Calculated properties

r²SCAN+rVV10 predicts that a shorted capacitor of polar (Pca21) HfO2 (001) between Mo(110) electrodes (8 cation planes thick, bcc Mo strained to fit the film, abrupt single-domain model, polarization counted from cubic fluorite, polarized from bottom to top, with one O moved from the film's outermost layer into the electrode at the top interface, one per 79 Å², neutral cell, planes counted from the interface that the polarization points away from) (remark: not checked against measurements) has a band shift ΔE in cation layer 7 (defective minus pristine, Fermi levels aligned) of -0.36 eV and a band shift ΔE in cation layer 8 (defective minus pristine, Fermi levels aligned) of -0.15 eV.